1. Mg4Rh7As6 (Im-3m), (211) surface: r2SCAN E_vac − EF 4.20 eV
2. Sr3Pt4As4 (Immm): r2SCAN magnetization M 0.00 μ_B/atom
3. Cr8Rh (I4/mmm), (101) surface: r2SCAN E_vac − EF 3.92 eV
4. indium aluminum oxide (InAlO2) (R-3m): HSE06 calculated band gap Eg 0.00 eV